* MgCdO2 (space group Pmmn), (010) surface, 9.0 Å film: HSEsol calculated Eg^dir 2.954 eV
* rhombohedral CaLa₂ZrO₆ (space group R3̄), (112̄0)-oriented surface, 11.9 Å thin film: DFT-HSE06 calculated Eg^dir 4.854 eV
* ScTaS4 (space group P2/m), sheet, 1 layer: r²SCAN+D3(BJ) calculated Eg^dir 0.419 eV
* monoclinic ScCuSe₂ (space group C2/m): DFT-r2SCAN calculated Eg^dir 0.966 eV